aqueous Si-N acid hydrolysis of Si(NH2)2(OH)-N(SiH3)2 (SiN cluster model) with H3O⁺, with 3 extra explicit water molecules and 1 M etchant, via an associative route
functional: ωB97M-V/C-PCM//B3LYP-D4
remark: this method missed its lab check
G_rel of the reactant complex (RC) at 25 °C, with the infinitely separated reactants set to zero: -15.7 kJ/mol
ΔG_TS1 relative to the sum of the isolated reactants (Si–O bond making, T = 25 °C): 1.7 kJ/mol
ΔG of the first intermediate (adduct) vs. separated reactants at 25 °C: -12.2 kJ/mol
TS2 free energy vs. free reactants (3 H transfers, 25 °C): 15.4 kJ/mol
relative Gibbs energy of the adduct INT2 (25 °C, separated reactants as zero): -62.9 kJ/mol
Gibbs energy of the third activated complex (Si-O bond forming) minus the summed Gibbs energies of the individual reactants at 25 °C: -30.4 kJ/mol

HF2⁻ attack in aqueous solution that breaks the Si–Si bond of SiF2-Si on a (100)-type edge of a ten-atom silicon cage passivated with hydrogen, with 3 extra explicit water molecules and 1 M etchant, via an associative route
functional: LC-ωPBE-D3(BJ)/SMD//B3LYP-D4
remark: this method missed its lab check
G_rel of the reactant complex (RC) at 25 °C, with the infinitely separated reactants set to zero: 31.2 kJ/mol
ΔG_TS1 relative to the sum of the isolated reactants (Si–F bond making, T = 25 °C): 33.8 kJ/mol
ΔG of the first intermediate (adduct) vs. separated reactants at 25 °C: 3.7 kJ/mol
Gibbs free energy of the second intermediate (bond cleaved, new group on the central atom) relative to the separated reactants at 25 °C: 64.2 kJ/mol
Gibbs free energy of TS3 (H transfer) relative to the separated reactants at 25 °C: 57.4 kJ/mol
ΔG of the product complex vs. separated reactants (25 °C): -99.9 kJ/mol

aqueous oxidation of the Si-Si bond of Si(SiH3)2(OH)-SiH3 (a cluster model of silicon) by H2O2 with F⁻, 1 mol dm⁻³ preassociated etchant, 3 further water molecules treated explicitly, oxidation in more than one elementary step
functional: ωB97M-V/C-PCM//B3LYP-D4
remark: this method missed its lab check
G_rel of the reactant complex (RC) at 25 °C, with the infinitely separated reactants set to zero: 12.2 kJ/mol
Gibbs free energy of the first transition state (Si-O bond formation and H transfer) relative to the separated reactants at 25 °C: 62.6 kJ/mol
ΔG(INT) vs. separated reactants (bond intact, 25 °C): 60.3 kJ/mol
Gibbs free energy change from the separate reactants to transition state 2 (Si–O bond formation, Si–Si and O–O bond rupture, H transfer) at 25 °C: 69.1 kJ/mol
ΔG of the product complex vs. separated reactants (25 °C): -503.7 kJ/mol

aqueous cleavage of the Si-O bond of Si(OH)2-O in the ring Si(OH)2O(SiH2O) (a cluster model of strained SiO2) by water (helped by H3PO4), with 3 extra explicit water molecules and 1 M etchant, via an associative route
functional: ωB97M-V/SMD//B3LYP-D4
remark: this method missed its lab check
G_rel of the reactant complex (RC) at 25 °C, with the infinitely separated reactants set to zero: 21.4 kJ/mol
ΔG_TS1 relative to the sum of the isolated reactants (Si–O bond making, T = 25 °C): 32.6 kJ/mol
ΔG of the adduct intermediate with respect to the separate reactants at 25 °C: 20.4 kJ/mol
ΔG of the product complex vs. separated reactants (25 °C): -82.4 kJ/mol

the aqueous cleavage of the Si-C bond of Si(OH)3-CH2NH2 (a cluster model of a low-k film, as made or after a plasma) by HF, 3 further explicit waters, etchant at 1 mol/L, associative path
functional: ωB97M-V/SMD//B3LYP-D4
remark: this method missed its lab check
G_rel of the reactant complex (RC) at 25 °C, with the infinitely separated reactants set to zero: -33.3 kJ/mol
ΔG_TS1 relative to the sum of the isolated reactants (Si–F bond making, T = 25 °C): -8.2 kJ/mol
ΔG of the adduct intermediate with respect to the separate reactants at 25 °C: -26.3 kJ/mol
Gibbs free energy change ΔG on going from the separated reactants to the second TS (Si–C scission and hydrogen transfer) at 25 °C: 76.8 kJ/mol
ΔG of the product complex vs. separated reactants (25 °C): -127.9 kJ/mol

aqueous-phase Si–O bond scission in the SiO2 cluster model SiF3-OSiH3 by HF in the presence of H3PO4, microsolvated by 3 additional H2O, c(preassociated etchant) = 1 mol/L, associative path
functional: ωB97M-V/C-PCM//B3LYP-D4
remark: this method missed its lab check
G_rel of the reactant complex (RC) at 25 °C, with the infinitely separated reactants set to zero: 48.9 kJ/mol
Gibbs free energy of the first transition state (Si-F bond formation and H transfer) relative to the separated reactants at 25 °C: 50.6 kJ/mol
ΔG of the first intermediate (adduct) vs. separated reactants at 25 °C: 16.6 kJ/mol
Gibbs energy at 25 °C of the second transition state, where the silicon–oxygen bond forms, referenced to infinitely separated reactants: 46.5 kJ/mol
relative Gibbs energy of the adduct INT2 (25 °C, separated reactants as zero): 30.0 kJ/mol
ΔG(INT3, adduct) vs. separated reactants at 25 °C: 9.4 kJ/mol

Si–Si bond cleavage in the SiGe cluster model Si(GeH3)2(OH)-SiH3 by OH⁻ in aqueous solution, with 3 extra explicit water molecules and 1 M etchant, via an associative route
functional: PBE0-D3(BJ)/SMD//B3LYP-D4
remark: this method missed its lab check
G_rel of the reactant complex (RC) at 25 °C, with the infinitely separated reactants set to zero: -16.9 kJ/mol
ΔG_TS1 relative to the sum of the isolated reactants (Si–O bond making, T = 25 °C): 46.7 kJ/mol
ΔG of the first intermediate (adduct) vs. separated reactants at 25 °C: 9.5 kJ/mol
ΔG‡ of TS2 (Si–Si scission, 25 °C) measured from the separated reactants: 28.3 kJ/mol
Gibbs free energy of the second intermediate (bond cleaved, new group on the central atom) relative to the separated reactants at 25 °C: 12.2 kJ/mol
Gibbs free energy of TS3 (H transfer) relative to the separated reactants at 25 °C: 9.9 kJ/mol

aqueous cleavage of the Ti-N bond of Ti(OOH)(OH)2-NHTi(OH)3 (a cluster model of titanium nitride in peroxide) by water, hydrolyzed in pure water, 3 more waters included explicitly
functional: LC-ωPBE-D3(BJ)/SMD//B3LYP-D4
remark: this method missed its lab check; includes the metal's uptake of water; the metal may hold too few waters; forms with a further bridge, which can be much lower, were left out
G_rel of the reactant complex (RC) at 25 °C, with the infinitely separated reactants set to zero: -10.4 kJ/mol
free energy of activation (ΔG‡) measured from the separate reactants for Ti-N bond rupture accompanied by Ti-O bond formation and hydrogen transfer at 25 °C: 19.2 kJ/mol
ΔG of the product complex vs. separated reactants (25 °C): -75.3 kJ/mol

Si-Ge bond oxidation in SiGe (modeled as a SiH2(GeH3)-GeH3 cluster) by peracetic acid (PAA) in aqueous solution, oxidation in a single elementary step, 1 molar etchant, 3 more waters included explicitly
functional: LC-ωPBE-D3(BJ)/SMD//B3LYP-D4
remark: this method missed its lab check
G_rel of the reactant complex (RC) at 25 °C, with the infinitely separated reactants set to zero: 19.5 kJ/mol
Gibbs energy of the transition state relative to the separated reactants (Si-O forms, Ge-O forms, Si-Ge breaks, O-O breaks and H transfer, 25 °C): 136.7 kJ/mol
ΔG of the product complex vs. separated reactants (25 °C): -401.5 kJ/mol

the aqueous cleavage of the B-N bond of B(OH)2-NHSiH3 (a cluster model of SiBN) by water, 3 further explicit waters, in pure water, associative path
functional: ωB97M-V/SMD//B3LYP-D4
remark: this method missed its lab check
G_rel of the reactant complex (RC) at 25 °C, with the infinitely separated reactants set to zero: 14.5 kJ/mol
ΔG of the first intermediate (adduct) vs. separated reactants at 25 °C: 66.3 kJ/mol
TS2 free energy vs. free reactants (3 H transfers, 25 °C): 85.6 kJ/mol
relative Gibbs energy of the adduct INT2 (25 °C, separated reactants as zero): 21.6 kJ/mol
ΔG‡ for B-N bond cleavage via TS3 measured from the separated reactants at 25 °C: 29.1 kJ/mol
ΔG of the product complex vs. separated reactants (25 °C): -3.2 kJ/mol

Si–O bond breaking by OH⁻(aq) in the SiF3-OB(OH)2 cluster model of borosilicate glass, with 3 extra explicit water molecules and 1 M etchant, via an associative route
functional: PBE0-D3(BJ)/SMD//B3LYP-D4
remark: this method missed its lab check
G_rel of the reactant complex (RC) at 25 °C, with the infinitely separated reactants set to zero: -19.1 kJ/mol
Gibbs free energy of the first transition state (Si-O bond formation and H transfer) relative to the separated reactants at 25 °C: -0.3 kJ/mol
ΔG of the first intermediate (adduct) vs. separated reactants at 25 °C: -79.4 kJ/mol
Gibbs energy at 25 °C of the second transition state, where the silicon–oxygen bond forms, referenced to infinitely separated reactants: -41.0 kJ/mol
relative Gibbs energy of the adduct INT2 (25 °C, separated reactants as zero): -51.2 kJ/mol
free energy of TS3 with respect to the isolated reactants at 25 °C for Si–O bond cleavage with 3 hydrogen transfers: -18.5 kJ/mol

the aqueous cleavage of the Hf-N bond of Hf(OH)3-NH2 (a cluster model of the oxidised surface of a nitride of Hf) by acid hydrolysis with H3O⁺, 3 further explicit waters, etchant at 1 mol/L, hydrolysis
functional: PBE0-D3(BJ)/SMD//B3LYP-D4
remark: this method missed its lab check; includes the metal's uptake of water; the metal may hold too few waters
G_rel of the reactant complex (RC) at 25 °C, with the infinitely separated reactants set to zero: -127.6 kJ/mol
ΔG‡ (Hf–N cleavage, 25 °C, vs. separated reactants): -80.5 kJ/mol
ΔG of the product complex vs. separated reactants (25 °C): -127.7 kJ/mol

Ge-Si bond breaking by HF2⁻(aq) in SiGe modeled as a GeHF2-SiH3 cluster, with 3 extra explicit water molecules and 1 M etchant, via an associative route
functional: ωB97M-V/C-PCM//B3LYP-D4
remark: this method missed its lab check
G_rel of the reactant complex (RC) at 25 °C, with the infinitely separated reactants set to zero: 11.3 kJ/mol
ΔG of the first intermediate (adduct) vs. separated reactants at 25 °C: 9.8 kJ/mol
relative Gibbs energy of TS2 at 25 °C (forming Ge–F bond, 2 H transfers, separated reactants = 0): 75.8 kJ/mol
relative Gibbs energy of the adduct INT2 (25 °C, separated reactants as zero): 63.4 kJ/mol
TS3 free energy vs. free reactants (H transfer with Ge-Si bond rupture, 25 °C): 149.2 kJ/mol
ΔG of the product complex vs. separated reactants (25 °C): -29.0 kJ/mol

aqueous cleavage of the Ga-O bond of Ga(OH)2(H2O)-OZn(OH)(H2O)2 (a cluster model of an oxide of In, Ga, Zn or Sn, such as IGZO or ITO) by water, hydrolyzed in pure water, 3 more waters included explicitly
functional: LC-ωPBE-D3(BJ)/SMD//B3LYP-D4
remark: this method missed its lab check; includes the metal's uptake of water; the metal may hold too few waters; forms with a further bridge, which can be much lower, were left out
G_rel of the reactant complex (RC) at 25 °C, with the infinitely separated reactants set to zero: -2.2 kJ/mol
ΔG‡ (Ga–O cleavage, 25 °C, vs. separated reactants): 45.2 kJ/mol
ΔG of the product complex vs. separated reactants (25 °C): -0.1 kJ/mol

the aqueous cleavage of the Si-O bond of Si(OH)3-OSiH3 (a cluster model of SiO2) by acid hydrolysis with H3O⁺, 3 further explicit waters, etchant at 1 mol/L, associative path
functional: ωB97M-V/C-PCM//B3LYP-D4
remark: this method missed its lab check; probably too high, as the hydronium must stay beside the bond
G_rel of the reactant complex (RC) at 25 °C, with the infinitely separated reactants set to zero: 25.4 kJ/mol
Gibbs free energy of the first transition state (Si-O bond formation and H transfer) relative to the separated reactants at 25 °C: 82.2 kJ/mol
ΔG of the adduct intermediate with respect to the separate reactants at 25 °C: 80.1 kJ/mol
Gibbs free energy of TS2 (Si–O bond cleavage with H transfer) relative to the separated reactants at 25 °C: 84.5 kJ/mol
ΔG of the product complex vs. separated reactants (25 °C): 49.9 kJ/mol

wet-etch reaction in which liquid water breaks the Si-Si bond of silicon modeled as a SiH2(OH)-SiH2SiH3 cluster, direct reaction in pure water with 3 more waters included explicitly, no intermediate adduct
functional: DLPNO-CCSD(T)/CBS//B3LYP-D4 plus ωB97M-V/SMD solvation
remark: this method missed its lab check
G_rel of the reactant complex (RC) at 25 °C, with the infinitely separated reactants set to zero: 17.4 kJ/mol
Gibbs energy of activation Δ‡G at 25 °C for step 1 (silicon–oxygen bond formation, silicon–silicon bond cleavage and hydrogen transfer) referenced to the separated reactants: 105.9 kJ/mol
ΔG(INT) relative to isolated reactants (bond cleaved, new group on central atom, T = 25 °C): 80.1 kJ/mol
TS2 free energy vs. free reactants (2 H transfers, 25 °C): 85.9 kJ/mol
ΔG of the product complex vs. separated reactants (25 °C): -80.7 kJ/mol

aqueous-phase attack of the H2F3⁻ ion that cleaves the Si–N bond of Si(NHSiH3)2(OH)-NHSiH3 (a cluster representing silicon nitride), with 3 extra explicit water molecules and 1 M etchant, via an associative route
functional: PBE0-D3(BJ)/SMD//B3LYP-D4
remark: this method missed its lab check
G_rel of the reactant complex (RC) at 25 °C, with the infinitely separated reactants set to zero: 15.5 kJ/mol
ΔG_TS1 relative to the sum of the isolated reactants (Si–F bond making, T = 25 °C): 50.5 kJ/mol
ΔG of the adduct intermediate with respect to the separate reactants at 25 °C: 13.6 kJ/mol
ΔG of the product complex vs. separated reactants (25 °C): -33.2 kJ/mol

the aqueous cleavage of the Si-C bond of Si(OH)3-CH2Cl (a cluster model of a low-k film, as made or after a plasma) by acid hydrolysis with H3O⁺, 3 further explicit waters, etchant at 1 mol/L, direct path with no adduct
functional: ωB97M-V/SMD//B3LYP-D4
remark: this method missed its lab check; probably too high, as the hydronium must stay beside the bond
G_rel of the reactant complex (RC) at 25 °C, with the infinitely separated reactants set to zero: 29.4 kJ/mol
Gibbs energy of the transition state relative to the separated reactants (Si-O forms, Si-C breaks and 2 H transfers, 25 °C): 195.9 kJ/mol
ΔG of the product complex vs. separated reactants (25 °C): -50.8 kJ/mol

aqueous cleavage of the Si-Si bond of SiH(OH)-SiH2 in the ring SiH(OH)(SiH2)3 (a cluster model of amorphous silicon) by HF, with 3 extra explicit water molecules and 1 M etchant, via an associative route
functional: ωB97M-V/C-PCM//B3LYP-D4
remark: this method missed its lab check
G_rel of the reactant complex (RC) at 25 °C, with the infinitely separated reactants set to zero: 22.3 kJ/mol
Gibbs free energy of the first transition state (Si-F bond formation and H transfer) relative to the separated reactants at 25 °C: 60.9 kJ/mol
ΔG of the first intermediate (adduct) vs. separated reactants at 25 °C: 48.8 kJ/mol
ΔG‡ of TS2 (Si–Si scission, 25 °C) measured from the separated reactants: 61.0 kJ/mol
Gibbs free energy of the second intermediate (bond cleaved, new group on the central atom) relative to the separated reactants at 25 °C: 24.1 kJ/mol
ΔG of the product complex vs. separated reactants (25 °C): -136.1 kJ/mol

the aqueous cleavage of the Ga-N bond of Ga(OH)2(H2O)-NHGa(OH)2(H2O) (a cluster model of GaN) by H3PO4, 3 further explicit waters, etchant at 1 mol/L, a path on which the metal first binds the new group
functional: PBE0-D3(BJ)/SMD//B3LYP-D4
remark: this method missed its lab check; includes the metal's uptake of water; the metal may hold too few waters; forms with a further bridge, which can be much lower, were left out
G_rel of the reactant complex (RC) at 25 °C, with the infinitely separated reactants set to zero: -26.9 kJ/mol
intermediate free energy referenced to the free reactants (bond not yet broken, entering group other than water bonded to the metal, 25 °C): -54.8 kJ/mol
Gibbs free energy of TS2 (Ga–N bond cleavage with H transfer) relative to the separated reactants at 25 °C: 11.1 kJ/mol
ΔG of the product complex vs. separated reactants (25 °C): -63.6 kJ/mol

Ge-Si bond breaking by OH⁻(aq) in SiGe modeled as a Ge(SiH3)F2-SiH3 cluster, with 3 extra explicit water molecules and 1 M etchant, via an associative route
functional: PBE0-D3(BJ)/SMD//B3LYP-D4
remark: this method missed its lab check
G_rel of the reactant complex (RC) at 25 °C, with the infinitely separated reactants set to zero: 28.7 kJ/mol
ΔG of the adduct intermediate with respect to the separate reactants at 25 °C: -35.2 kJ/mol
Gibbs free energy of TS2 (Ge–Si bond cleavage with H transfer) relative to the separated reactants at 25 °C: 73.4 kJ/mol
ΔG of the product complex vs. separated reactants (25 °C): -57.2 kJ/mol

aqueous-phase Si–C bond cleavage by H2O in a Si(OSiH3)3-CH3 cluster model of low-k organosilicate glass, model with 3 extra explicit waters, reacting associatively in pure water
functional: r2SCAN-D4/SMD//B3LYP-D4
remark: this method missed its lab check
G_rel of the reactant complex (RC) at 25 °C, with the infinitely separated reactants set to zero: 24.4 kJ/mol
free energy of TS1 with respect to the isolated reactants at 25 °C (Si–O formation with 2 H transfers): 101.1 kJ/mol
Gibbs free energy change ΔG on going from the separated reactants to the second TS (Si–C scission and hydrogen transfer) at 25 °C: 185.2 kJ/mol
ΔG of the product complex vs. separated reactants (25 °C): -70.1 kJ/mol

the aqueous oxidation of the Si-H bond of SiHF2-H by H2O2, 3 further explicit waters, etchant at 1 mol/L, multistep oxidation
functional: PBE0-D3(BJ)/SMD//B3LYP-D4
remark: this method missed its lab check
G_rel of the reactant complex (RC) at 25 °C, with the infinitely separated reactants set to zero: 23.7 kJ/mol
Gibbs free energy of the first transition state (Si-O bond formation and H transfer) relative to the separated reactants at 25 °C: 31.7 kJ/mol
ΔG of the adduct intermediate with respect to the separate reactants at 25 °C: 27.2 kJ/mol
Gibbs energy of the second transition state relative to the separated reactants (Si-O forms, H-O forms, Si-H breaks, O-O breaks and H transfer, 25 °C): 68.7 kJ/mol
ΔG of the product complex vs. separated reactants (25 °C): -437.7 kJ/mol

oxidative reaction between the ClO⁻ ion and the Si–H bond of SiH(SiH3)2–H (a molecular model of silicon) in aqueous medium, reactants plus 3 explicit H2O, etchant conc. 1 M, multistep oxidative route
functional: ωB97M-V/SMD//B3LYP-D4
remark: this method missed its lab check
G_rel of the reactant complex (RC) at 25 °C, with the infinitely separated reactants set to zero: 39.1 kJ/mol
ΔG_TS1 relative to the sum of the isolated reactants (Si–O bond making, T = 25 °C): 46.9 kJ/mol
ΔG of the adduct intermediate with respect to the separate reactants at 25 °C: 44.5 kJ/mol
Gibbs energy of the second transition state relative to the separated reactants (H-O forms, Si-H breaks and O-Cl breaks, 25 °C): 99.3 kJ/mol
ΔG of the product complex vs. separated reactants (25 °C): -359.5 kJ/mol

aqueous-phase attack of the OH⁻ ion that cleaves the Si–N bond of Si(NH2)2F-NHSiH3 (a cluster representing silicon nitride), 1 further explicit water, etchant at 1 mol/L, associative path
functional: LC-ωPBE-D3(BJ)/SMD//B3LYP-D4
remark: this method missed its lab check; with so few waters the separated reactants lie too high, so the etchant seems too reactive
G_rel of the reactant complex (RC) at 25 °C, with the infinitely separated reactants set to zero: 22.1 kJ/mol
ΔG_TS1 relative to the sum of the isolated reactants (Si–O bond making, T = 25 °C): 45.1 kJ/mol
ΔG of the first intermediate (adduct) vs. separated reactants at 25 °C: -20.4 kJ/mol
relative Gibbs energy of the adduct INT2 (25 °C, separated reactants as zero): 20.0 kJ/mol
ΔG of the product complex vs. separated reactants (25 °C): -31.9 kJ/mol

cleavage of the In–N bond by HCl in water for the In(OH)2(H2O)-NHIn(OH)2(H2O) cluster model of InN, pathway with the new ligand coordinating to the metal first, 3 additional explicit waters, preformed etchant complex at 1 mol/L
functional: PBE0-D3(BJ)/SMD//B3LYP-D4
remark: this method missed its lab check; includes the metal's uptake of water; the metal may hold too few waters; forms with a further bridge, which can be much lower, were left out
G_rel of the reactant complex (RC) at 25 °C, with the infinitely separated reactants set to zero: -74.1 kJ/mol
intermediate free energy referenced to the free reactants (bond not yet broken, entering group other than water bonded to the metal, 25 °C): -90.4 kJ/mol
Gibbs free energy change ΔG on going from the separated reactants to the second TS (In–N scission) at 25 °C: -36.0 kJ/mol
ΔG of the product complex vs. separated reactants (25 °C): -89.2 kJ/mol

the aqueous cleavage of the Ge-H bond of GeH(SiH3)2-H (a cluster model of SiGe) by OH⁻, 3 further explicit waters, etchant at 1 mol/L, direct path with no adduct
functional: r2SCAN-D4/SMD//B3LYP-D4
remark: this method missed its lab check
G_rel of the reactant complex (RC) at 25 °C, with the infinitely separated reactants set to zero: 33.7 kJ/mol
Gibbs free energy of activation for Ge–O bond formation, Ge–H bond cleavage and H transfer at 25 °C relative to the separated reactants: 113.2 kJ/mol
ΔG of the product complex vs. separated reactants (25 °C): 16.3 kJ/mol

the aqueous cleavage of the Si-N bond of Si(NH2)-NH at a corner of the cage Si4(NH)6, whose other corners bear H (a cluster model of silicon nitride) by acid hydrolysis with H3O⁺, 3 further explicit waters, etchant at 1 mol/L, associative path
functional: LC-ωPBE-D3(BJ)/SMD//B3LYP-D4
remark: this method missed its lab check
G_rel of the reactant complex (RC) at 25 °C, with the infinitely separated reactants set to zero: -26.5 kJ/mol
ΔG_TS1 relative to the sum of the isolated reactants (Si–O bond making, T = 25 °C): -7.2 kJ/mol
ΔG of the adduct intermediate with respect to the separate reactants at 25 °C: -21.4 kJ/mol
Gibbs free energy change ΔG on going from the separated reactants to the second TS (Si–N scission) at 25 °C: -14.1 kJ/mol
ΔG of the product complex vs. separated reactants (25 °C): -149.3 kJ/mol

aqueous-phase Ge–F scission of Ge(OH)3-F by HCl, microsolvated by 3 additional H2O, c(preassociated etchant) = 1 mol/L, associative path
functional: ωB97M-V/C-PCM//B3LYP-D4
remark: this method missed its lab check
G_rel of the reactant complex (RC) at 25 °C, with the infinitely separated reactants set to zero: 21.3 kJ/mol
ΔG_TS1 relative to the sum of the isolated reactants (Ge–Cl bond making, T = 25 °C): 15.1 kJ/mol
ΔG of the adduct intermediate with respect to the separate reactants at 25 °C: 5.3 kJ/mol
Gibbs free energy of TS2 (Ge–F bond cleavage with H transfer) relative to the separated reactants at 25 °C: 29.1 kJ/mol
ΔG of the product complex vs. separated reactants (25 °C): 10.3 kJ/mol

Y-O bond breaking by OH⁻(aq) in Y2O3 modeled as an YCl2(H2O)-OY(OH)2(H2O) cluster, hydrolysis reaction, 3 additional explicit waters, etchant concentration 1 mol/L
functional: PBE0-D3(BJ)/SMD//B3LYP-D4
remark: this method missed its lab check; includes the metal's uptake of water; the metal may hold too few waters; forms with a further bridge, which can be much lower, were left out
G_rel of the reactant complex (RC) at 25 °C, with the infinitely separated reactants set to zero: -77.0 kJ/mol
ΔG of the product complex vs. separated reactants (25 °C): -35.2 kJ/mol

the aqueous cleavage of the In-Sb bond of InCl2(H2O)-SbH2 (a cluster model of InSb) by HBr, 3 further explicit waters, etchant at 1 mol/L, its parts already together, a path on which the metal first binds the new group
functional: ωB97M-V/C-PCM//B3LYP-D4
remark: this method missed its lab check; includes the metal's uptake of water; the metal may hold too few waters
G_rel of the reactant complex (RC) at 25 °C, with the infinitely separated reactants set to zero: 35.6 kJ/mol
ΔG_TS1 relative to the sum of the isolated reactants (In–Br bond making, T = 25 °C): 29.8 kJ/mol
free energy of intermediate 1 (bond not yet cleaved, new ligand other than water bound to the metal) at 25 °C with respect to the separated reactants: -5.4 kJ/mol
TS2 free energy referenced to the free reactants (H-transfer step, T = 25 °C): 82.3 kJ/mol
relative Gibbs energy ΔG of INT2 (bond uncleaved, incoming non-water group bound to the metal, 25 °C, separated reactants as zero): 15.5 kJ/mol
ΔG‡ for In-Sb bond cleavage via TS3 measured from the separated reactants at 25 °C: 16.2 kJ/mol

the aqueous cleavage of the Ge-O bond of Ge(OH)3-OSiH3 (a cluster model of SiGe's oxide) by F⁻, 3 further explicit waters, etchant at 1 mol/L, associative path
functional: LC-ωPBE-D3(BJ)/SMD//B3LYP-D4
remark: this method missed its lab check
G_rel of the reactant complex (RC) at 25 °C, with the infinitely separated reactants set to zero: 16.9 kJ/mol
ΔG_TS1 relative to the sum of the isolated reactants (Ge–F bond making, T = 25 °C): 27.9 kJ/mol
ΔG of the adduct intermediate with respect to the separate reactants at 25 °C: 15.3 kJ/mol
Gibbs free energy change ΔG on going from the separated reactants to the second TS (Ge–O scission) at 25 °C: 63.3 kJ/mol
ΔG of the product complex vs. separated reactants (25 °C): 27.4 kJ/mol